Calculated properties

YNbB4 in P6/mmm | phonons alone in r²SCAN, at 300 K | mean free path of electrons at 300 K in r2SCAN 23.3 nm
HfCrB4 in Cmmm | DFT (PBE) | largest atomic moment 0.71 μB | magnetisation 0.00 T | size of the spin polarisation at Fermi level 0.0 % | lead of parallel spins over the best other order -28 meV per magnetic atom
SrPdCuAs2 in I-4m2 | r2SCAN meta-GGA | density 7.00 g/cm³ | energy above competing phases 12 meV/atom | cohesive energy 3.83 eV/atom | states at Fermi level 0.26 per eV per atom
CaLaN2H in R3m | r²SCAN+rVV10 | hydrostatic piezoelectric coefficient 0.9 pC/N | least principal strain coefficient in a field along the polar axis -1.7 pC/N | largest piezoelectric shear coefficient 56.4 pC/N | largest coupling of a shear thickness vibration 23.6 %
wurtzite ZnS in P6_3mc | HSE06 hybrid DFT | net moment 0.0 μB per atom
Pt8Si in Cmmm | r2SCAN meta-GGA | calculated band gap 0.0 eV
ThBiAs in I4/mmm | r²SCAN+rVV10 | energy of formation -1.0 eV per atom
Sr2AsCl in R-3m | r2SCAN meta-GGA | volume 31 Å³ per atom